Task: estimate the DFT-LDA result for BiSbSe2Te (space group P21/m, #11) (remark: doubtful: the gap is so narrow that the bands may be inverted).
Answer: hole eff. mass (directional harmonic avg.) 0.086 m_e

Task: estimate the r2SCAN+rVV10 result for the manganese selenide MnSe (space group P4/nmm, #129).
Answer: a 4.206 Å and c-axis lattice parameter 5.261 Å

Q: What does r²SCAN give for the (100) face of lanthanum copper oxide La4Cu2O (space group I4/mmm, #139) (12.3 Å thick film)?
A: The mean nearest-neighbour distance is 2.630 Å, the z_max − z_min of the slab's atomic positions is 10.55 Å and the smallest interatomic separation is 2.426 Å.

Q: What does HSE give for the (10-10) face of La2Zn3Al6 intermetallic (space group P-62m, #189) (20.1 Å thick film)?
A: The calculated energy band gap is 0.00 eV.